formula; symmetry; case; theory; remark; result
surface reaction NH₃(a) → NH₂(a) + H(a) on the N termination of ε-TaN(10-11); -; -; harmonic transition-state theory on r²SCAN+rVV10//rev-vdW-DF2; the same calculation in rev-vdW-DF2 missed its lab check on barriers; "200 °C forward rate constant, log10(k/s⁻¹) 4.9; 300 °C forward rate constant, log10(k/s⁻¹) 6.1; 400 °C forward rate constant, log10(k/s⁻¹) 7.0; log10 of the backward rate constant in site⁻¹ s⁻¹ at 300 °C and unit coverages -5.3; log10 of the reaction probability per incident gas molecule at 300 °C 0.0"
clean Cu(111); -; "reaction Ru(EtCp)2 → C14H17Ru* + H* (by C-H scission; Ru(EtCp)2 = bis(ethylcyclopentadienyl)ruthenium) at a full inhibitor layer of benzenethiol (bound by PhSH → C6H5S* + ½ H2; 5.4 per nm²), less one molecule per cell,, simulation cell cross-section 1.48 nm²"; r²SCAN+rVV10; "an unconfirmed saddle; the inhibitors move aside, over an unknown barrier"; "interatomic distance between the reacting carbon and hydrogen atoms at the transition state 1.83 angstrom; interatomic distance between the reacting hydrogen and copper atoms at the transition state 1.96 angstrom; interatomic distance between the reacting carbon and copper atoms at the transition state 2.23 angstrom"
single gas-phase pair of neutral B and Al atoms; -; zero of energy at infinitely separated atoms, lowest electronic state obtained; scalar-relativistic PBE0; not checked against measurements; "interaction energy ΔE_int at 0.7 Å 75.64 eV; interaction energy ΔE_int at 0.8 Å 49.91 eV; interaction energy ΔE_int at 0.9 Å 34.41 eV; interaction energy ΔE_int at 1 Å 24.09 eV; interaction energy ΔE_int at 1.1 Å 16.64 eV; interaction energy ΔE_int at 1.2 Å 11.12 eV"
Si (Fd-3m) with N on 1.56% of the Si sites (7.7×10²⁰ cm⁻³); -; periodic array of neutral dopants, at the undoped r2SCAN lattice, site symmetry 3m, no spin-orbit coupling; HSE06 on r²SCAN geometries; "not checked against measurements; another form is close in energy, and other methods may prefer it"; "doping-induced shift of the lowest level of the split conduction band edge (minority spin) -0.118 eV; spectral weight w of the lowest-lying sublevel of the minority-spin conduction-band edge 53 %; doping-induced conduction-band-edge shift ΔEc for the second-lowest split component (minority spin) 0.139 eV; spectral weight of the next-to-lowest minority-spin level formed by the splitting of the bottom of the conduction band 21 %; shift on doping of the third-lowest level into which the conduction band edge splits (minority spin) 0.338 eV; spectral weight of the third-lowest level into which the conduction band edge splits (minority spin) 22 %"
Nb2AlC MAX phase; P63/mmc; r2SCAN structure; DFT (PBEsol); -; average Fermi velocity 5.63 ×10⁵ m/s
hexagonal lanthanum sesquioxide; -; Ti-for-La substitution, most stable configuration of each charge state; DFT (r2SCAN); "one charge would lose its carrier to a band; not checked against measurements"; "transition level ε(2+/1+) measured from the VBM -0.07 eV; linear pressure coefficient of ε(+2/+1) − E_VBM -13 meV/GPa; ∂(E_CBM − ε(+2/+1))/∂P 15 meV/GPa"
pseudomorphic Mo on Zn(0001); -; 2 monolayers; r²SCAN+rVV10; -; "Φ 5.59 eV; nearest-neighbor distance from the first layer to substrate Zn 2.81 angstrom; q_Bader per atom (first layer) 0.08 e; magnitude of the topmost atomic layer's Hirshfeld magnetic moment per atom (spin only) 0.00 Bohr magnetons; d-band centre of the outermost atomic layer, referenced to the Fermi energy -0.07 eV"
t-hafnium(IV) oxide; -; W interstitial; r²SCAN with HSE06 band edges; a lower state may be missing; "zero-phonon line energy E_ZPL for capture of a hole by the defect with charge +3 3.21 eV; lattice reorganization energy λ (h⁺ capture, initial q = +3) 1.50 eV; average phonon energy ⟨ħω⟩ for hole trapping at a defect of charge +3 50 meV; Huang–Rhys factor (lower bound) for hole capture in the +3 charge state 29.8; classical energy barrier for hole capture by multiphonon emission at charge +3 0.49 eV; PL band width W(300 K) for hole capture by the +3 state 0.75 eV"
SiO₂(101) (α-cristobalite, single SiOH: 4.9 nm⁻²); -; "Cl atom (in C2H6ClSi; bonded to Si; accepting 2 H bonds from O) of the adsorbed product of the step O-H* + SiMe3Cl → O-SiMe2Cl* + CH4, θ = 0.61 nm⁻²"; HSE06 ΔSCF on r²SCAN+rVV10 geometries; "its lab check passed, but had no case like this; the product may have lower forms"; Cl 2p3/2 BE (vs. E_vac of the adsorbate-free surface, one-point calibration to experiment) 205.88 eV
SiO₂-covered Si(001) strained by 1.5% in biaxial compression; -; "Si atom (bonded to 1 H at 1.47 Å and 3 O at 1.61 to 1.63 Å; 3.6 Å into the amorphous SiO2 from the interface) in a stack"; PBEsol ΔSCF on HSE06 geometries; "atoms' shifts narrowly missed their lab check; one small model of the interface; the frozen core made Si's shifts 12% too large in test molecules; includes this model's interface dipole"; "Si 2p chemical shift from the average binding energy in the bulk-like region of the elemental Si 3.35 eV; initial-state (IS) term of the Si 2p core-level shift (CLS) with the mean line inside the Si taken as zero 1.07 eV; final-state contribution to the Si 2p core-level shift relative to the mean line inside the silicon 2.28 eV"
addition reaction MoO₂Br₂ + H₂O → MoO(OH)₂Br₂ in the gas phase; -; -; ωB97X-D3(BJ); -; q_Hirshfeld(Mo) in the product 0.88 e
clean Ir(111); -; ordered monolayer of the thiol C12H26S (R-SH → RS* + ½ H2, R = dodecyl), areal density 5.24 nm⁻², 1-molecule supercell; rev-vdW-DF2; "this kind of calculation missed its lab check; such changes were mostly too negative"; WF shift vs. uncoated substrate -2.37 eV
aqueous-phase Si–Br cleavage through HF attack on a Si(SiH₃)₃–Br cluster representing silicon after halogen etching; -; associative pathway, 3 additional explicit waters, etchant concentration 1 mol/L; r²SCAN-D4/SMD//B3LYP-D4; this method missed its lab check; "ΔG(separated reactants → reactant complex) at 25 °C 31.7 kJ mol⁻¹; free energy of TS1 with respect to the isolated reactants at 25 °C (Si–F formation with 2 H transfers) 31.0 kJ mol⁻¹; free energy of the adduct intermediate relative to the isolated reactants at 25 °C 4.3 kJ mol⁻¹; free energy of the product complex with respect to the isolated reactants at 25 °C -8.0 kJ mol⁻¹"
B-ditantalum pentoxide; -; Ce-for-Ta substitution; DFT (r2SCAN); -; "Bader charge of the Ce atom in charge state +1 2.45 e; Bader charge of the Ce atom in charge state -1 2.46 e; Bader charge of the Ce atom in charge state -2 2.24 e"
single gas-phase pair of neutral P and Nb atoms; -; collision: head-on, energy: CM frame, electronic state: lowest found; scalar-relativistic CCSD(T); not checked against measurements; "r_min(E = 1 eV) 1.681 angstrom; r_min(E = 3 eV) 1.624 angstrom; r_min(E = 10 eV) 1.487 angstrom; r_min(E = 100 eV) 1.022 angstrom; r_min(E = 300 eV) 0.771 angstrom; r_min(E = 1000 eV) 0.527 angstrom"
zinc blende Ga₀.₇₅Sc₀.₂₅N doped with 2.08% La on the cation sites; -; zero pressure, one Ga₃₅Sc₁₂LaN₄₈ SQS; DFT (LDA); not checked against measurements; energy relative to the wurtzite phase 55.2 meV per formula unit
a-In-Zn-O (cation ratio In:Zn = 1:3); -; "Zn atom (neighbours O at 1.94, 1.98 and 2.01 Å; H at 1.64 Å; nearest metal Zn at 2.90 Å; 1.64 Å from the defect) at an O vacancy holding one H (charge +1; as H on metal; the missing O was bonded to 2 In and 1 Zn; nearest metals Zn at 1.8 Å, In at 2.1 Å, Zn at 2.7 Å, In at 2.7 Å and Zn at 2.9 Å)"; LAK on r²SCAN geometries; "such values missed their lab check; a learned potential made the glass; includes a lasting rearrangement of the glass; the sign means little, as η is near 1"; "⁶⁷Zn quadrupolar coupling constant C_Q 13.6 MHz; η (EFG) 0.92"
C14 HfAl2; P63/mmc; r2SCAN structure; r²SCAN + SOC + Boltzmann transport with a constant mean free path; the same calculation in r2SCAN missed its lab check; "Hall carrier concentration nH at 295 K (from the magnitude of the mean RH) 0.603 ×10²² cm⁻³; Hall mobility μH at 295 K per nanometer of mean free path 2.19 cm²/(V s)"
H-covered 4H-SiC(000-1) with bilayer steps, apart from the reacting sites; -; reaction SiCl2(g) + CH3* → CH2(SiHCl2)* (insertion in a surface bond) at a surface Si atom at a step's edge, next to an H-covered Si atom, in-plane cell area 2.62 nm²; transition-state theory on HSE06-D3(BJ)//r²SCAN+rVV10; not checked against measurements; "log10 of the rate in s⁻¹ per unoccupied site for gas-phase reactant at 1 Torr crossing the barrier at 1100 °C -3.4; log10 of the rate in s⁻¹ per unoccupied site for gas-phase reactant at 1 Torr crossing the barrier at 1350 °C -2.5; log10 of the rate in s⁻¹ per unoccupied site for gas-phase reactant at 1 Torr crossing the barrier at 1600 °C -1.9; common logarithm of the rate constant in s⁻¹ for the adsorbed reactant to cross the barrier at 1100 °C 4.5; common logarithm of the rate constant in s⁻¹ for the adsorbed reactant to cross the barrier at 1350 °C 5.8; common logarithm of the rate constant in s⁻¹ for the adsorbed reactant to cross the barrier at 1600 °C 6.7"
first intermediate in the aqueous cleavage of the Si-Si bond of Si(OH)-Si at a corner of a ten-atom cage cut from silicon and capped with H, as on a (111) face (a cluster model of silicon) by HF2⁻; -; "3 further explicit waters, etchant at 1 mol/L, associative path; at this point: adduct"; B3LYP-D4/C-PCM; -; "distance between the central Si and the leaving Si 2.497 angstrom; new Si–F bond length 1.835 angstrom; bond angle between the newly attached and departing groups 176 degrees"
gas-phase MoF₅Cl fragmenting into MoF₄Cl and atomic fluorine; -; -; B2GP-PLYP-D3(BJ)//ωB97X-D3(BJ); not checked against measurements; bond dissociation energy (BDE) at 0 K 3.49 eV
an O vacancy near the interface of amorphous Al2O3 on ZnO(11-20); -; 5.5 Å into the ZnO from interface 1, total charge +1, reaction: H in the O vacancy → the vacancy + H on a nearby anion; HISS; "one path at one site in one model; not checked against measurements"; activation barrier in the forward direction 2.28 eV
amorphous La2O3 on amorphous SiO2; -; model's 7 O atoms bonded to three La and one Si in the amorphous SiO2 in a stack; PBEsol on HSE06 geometries; "atoms' shifts narrowly missed their lab check; one small model of the interface; includes this model's interface dipole"; "mean initial-state ΔBE(O 1s) relative to the a-La₂O₃ interior average 0.76 eV; lower end of the range of initial-state O 1s binding energy shifts from the average line inside the amorphous La₂O₃ 0.61 eV; O 1s ΔBE_max (initial state, vs. a-La₂O₃ interior mean) 0.90 eV"
gallium interstitial in hydrogenated SiCN glass, 21 at.% hydrogen; -; q = 0, average of the lowest-energy sites of the cells; DFT (r2SCAN); "the glass is a bond-switching model; the guest binds to a flaw of the glass in some cells"; "Bader charge of Ga 0.97 e; net spin moment 1 Bohr magnetons"
amorphous InGaZnO4; -; "O atom (bonded to 1 In, 1 Ga and 2 Zn; to 1 In and 3 Zn without the defect; 3.68 Å from the defect) at an O vacancy holding two H (charge +2; as one H on metal and a hydroxyl; the missing O was bonded to 1 In and 2 Ga; nearest metals Ga at 1.9 Å, Ga at 2.1 Å, In at 2.3 Å, Zn at 2.9 Å and Zn at 3.1 Å)"; LAK on r²SCAN geometries; "such values missed their lab check; a learned potential made the glass; includes a lasting rearrangement of the glass"; ¹⁷O quadrupolar coupling constant C_Q 1.58 MHz
amorphous 1:1:4 indium-gallium-zinc oxide; -; "O atom (bonded to 3 In and 1 Zn; 3.55 Å from the defect) at interstitial H (charge -1; as a hydroxyl; nearest metals Zn at 2.2 Å, Zn at 2.4 Å, Zn at 2.4 Å, Ga at 2.6 Å and In at 2.9 Å)"; DFT (r2SCAN); "such values missed their lab check; a learned potential made the glass; it may ionize in a larger cell; metals trap two of the electrons, and in HSE06 such forms are almost never as stable as charge +1"; "¹⁷O quadrupolar coupling constant C_Q 4.18 MHz; η (EFG) 0.29"
hydrogen adatom on nitrogen-precovered molybdenum (110) (8.0 × 10¹⁴ N atoms/cm²); -; cell cross-section 1.12 nm^2; rev-vdW-DF2; -; d_min(H–Mo), adsorbate H to surface Mo 1.89 angstrom
a vacancy of W beside a vacancy of Se in free-standing monolayer 2H-WSe2; -; -; r²SCAN+rVV10; not checked against measurements; "formation energy when neutral (from bcc W and solid Se) 6.36 eV; formation energy of the neutral defect under W-rich conditions 5.55 eV; formation energy of the neutral defect under Se-rich conditions 4.74 eV"
Si₂N₂O in the amorphous state; -; one Kr atom, most stable location in one simulation box, center-to-nearest-atom distance in undisturbed glass: 3.21 Å, shortest contact: Kr···O 3.26 Å; rev-vdW-DF2 on r²SCAN+rVV10 geometries; "not checked against measurements; a learned potential made the glass"; solution energy (relative to the free gas, negative if bound) -0.27 eV
the gas-phase dissociative ionization e⁻ + SiHBr2I → SiHBr2⁺ + I + 2 e⁻; -; -; B2GP-PLYP-D3(BJ)//ωB97X-D3(BJ); not checked against measurements; thermochemical threshold at 0 K 10.64 eV
gallium monophosphide; -; B-for-P substitution, defect charge -2, concentration 1e20 cm⁻³, carrier-phonon scattering not included; HSE06 (partly with r²SCAN force constants) + T-matrix and Boltzmann transport; "the same calculation in r2SCAN missed its lab check on dopants that give free carriers; the defect's scattering is probably a little low"; "⟨τph-def⁻¹⟩ at 0.5 THz 0.0013 ns⁻¹; ⟨τph-def⁻¹⟩ at 1 THz 0.025 ns⁻¹; ⟨τph-def⁻¹⟩ at 1.5 THz 0.13 ns⁻¹; ⟨τph-def⁻¹⟩ at 2 THz 0.68 ns⁻¹; ⟨τph-def⁻¹⟩ at 3 THz 22 ns⁻¹"
single gas-phase pair of neutral Na and Mn atoms; -; zero of energy at infinitely separated atoms, lowest electronic state obtained; scalar-relativistic MP2; not checked against measurements; "interaction energy ΔE_int at 2 Å 2.396 eV; interaction energy ΔE_int at 2.2 Å 1.343 eV; interaction energy ΔE_int at 2.4 Å 0.683 eV; interaction energy ΔE_int at 2.6 Å 0.292 eV; interaction energy ΔE_int at 2.8 Å 0.081 eV"